WC predicts that a (11-20) slab of gallium aluminum antimonide GaAl2Sb3 [P3m1] (4.3 Å film) has an electron affinity (EA) of 3.5 eV.
r²SCAN predicts that copper on the zirconium site in Zr2SnHfO6S2 [Fmm2] (1 in 4) has a total magnetization of the cell of 1 μB and a maximum atom-resolved spin moment of 0.605 μB.
PBE+D3(BJ) predicts that Mo4STe7 [Pm] has a formation enthalpy of -0.3 eV/atom.
GGA-PBEsol gives the indium gallium sulfide InGa3S4 [Pm] a ρ_calc of 4.527 g/cm3, a mean nearest-neighbor separation of 2.355 Å, an a of 4.541 Å, a length of lattice vector b of 3.703 Å, a c of 9.868 Å and a conventional unit cell angle β of 91.05 deg.
revPBE gives NiAl4 [I4/m] a density of states N(E) averaged over approximately EF ± 0.2 eV of 0.409 states/eV per atom.
GGA-PBE predicts that the (110) surface of antifluorite Na2Se [Fm-3m] (4.8 Å film) has an ionization energy of 4.4 eV.
PBE+D3(BJ) gives a two-dimensional structure of Mo2WS4Se2 [Cm] (1 layer) a formation enthalpy of -0.8 eV/atom.
PBEsol+D3(BJ) gives a (100) slab of silver gold telluride AgAuTe [Cmcm] (6.6 Å film) an electron affinity (EA) of 4.0 eV.
DFT-LDA predicts that the neutral indium self-interstitial in indium gallium sulfide In3GaS6 [R3] (30-atom cell) has a calculated energy of the lowest unoccupied state relative to the highest occupied state of 0.000 eV.
GGA-PBEsol predicts that the (100) intermetallic Ca2Au2Pb surface [P4/mbm] (11.9 Å film) has a work function of 3.0 eV.
HSE06@PBE predicts that the (100) GaTlSeTe surface [P4/mbm] (8.5 Å film) has an electron affinity (EA) of 4.6 eV.
GGA-PBE predicts that a two-dimensional structure of In3Te2S has an ionization energy of 5.6 eV.
vdW-DF-C09 predicts that Cl substituting for S (site 3 of 3) in WMo3S3Se5 [P3m1] (1 in 9) (remark: doubtful: it includes the strain energy of another functional's geometry) has a ΔE_sub of 1.1 eV.
GGA-PBEsol gives Ga substituting for Si (next to 4 Ge) in Ge2Si3 [C2/m] (1 in 18) (remark: doubtful) a ΔE_sub of 0.2 eV.
HSE predicts that a two-dimensional structure of Bi2SeTe2 [R3m] (2 layers) (remark: doubtful) has an ionization energy of 6.0 eV.
GGA-PBEsol gives the (001) orthorhombic stannous fluoride surface (8.2 Å film) (remark: doubtful: the cells may differ in a second way, such as a distortion that only some of them made, so their differences needn't come from the stated change) an ionization energy of 5.8 eV.
r2SCAN+D3(BJ) predicts that Pb substituting for Ga in In3GaSe3S [P3m1] (1 in 4) has a ΔE_sub of 1.4 eV.
PW91 predicts that the (001) surface of Mg2ZnO3 [Immm] (13.6 Å film) has a surface formation energy of 2.2 J m-2.
DFT-LDA predicts that Sc4COCl4 [P2/m] has a mean atomic volume of 16 A^3/atom.
HSE gives the (11-20) hexagonal-diamond germanium surface [P63/mmc] (4.0 Å film, hydrogen-capped) an ionization energy of 5.9 eV.
GGA-PBE predicts that the (110) surface of TiNbRu2 [P4/mmm] (8.7 Å film) has a mean nearest-neighbor separation of 2.631 Å, an extent of the slab's atomic coordinates along the surface normal of 6.819 Å and a minimum distance between any two atoms of 2.558 Å.
PBE+D3(BJ) predicts that a two-dimensional structure of antimony phosphide [Aem2] (1 layer) has a formation enthalpy of 0.4 eV/atom.
GGA-PBE gives a neutral Ge vacancy in Mg2SnGeO6 [R3] (40-atom cell) a calculated widest band gap in the vicinity of the Fermi level of 2.087 eV and a calculated energy of the lowest unoccupied state relative to the highest occupied state of 0.000 eV.
GGA-PBEsol predicts that the neutral sulfur self-interstitial in antifluorite sodium sulfide [Fm-3m] (48-atom cell, Na-rich) (remark: doubtful: it includes the strain energy of another functional's geometry) has an E_f of 3.9 eV.
DFT-LDA gives a slab cut parallel to the (010) plane of hafnium vanadium oxide HfVO4 (about 13 Å thick ({110} on the underlying tetragonal axes), with Se for the outermost O) a total magnetic moment per atom of 0.2 μ_B/atom.
PBE+D3(BJ) predicts that the titanium tin selenide TiSn2Se6 [C2/m] has a mean atomic volume of 24 A^3/atom.
PBE+D3(BJ) predicts that germanium on the phosphorus site in wurtzite aluminum phosphide [P63mc] (1 in 18) (remark: doubtful: it includes the strain energy of another functional's geometry) has a ΔE_sub of 2.6 eV.
GGA-PBEsol predicts that the (110) surface of LiBi [P4/mmm] (11.8 Å film) has a surface formation energy of 0.4 J m-2.
TPSS gives the (110) tetragonal lithium indium oxide surface (9.2 Å film) an electron affinity (EA) of 3.6 eV.
revPBE predicts that intermetallic PtHgPb4 [I422] has a calculated band-gap energy of 0.0 eV.
GGA-PBE predicts that Mg3ZnO4 [Pm-3m] has a ρ_calc of 4.307 g/cm3, a mean nearest-neighbor separation of 2.136 Å, an a of 4.273 Å, a mean bond length at the Mg site for 6-fold coordination of 2.136 Å and a mean bond length at the Zn site for 6-fold coordination of 2.136 Å.
PET-MAD-S 1.6 (machine-learned potential) gives a neutral tungsten-on-tellurium antisite defect (site 2 of 3) in W4Se5Te3 [Pm] (24-atom cell, from the pure elements) (remark: doubtful: it includes the strain energy of another functional's geometry) an E_f of 4.2 eV.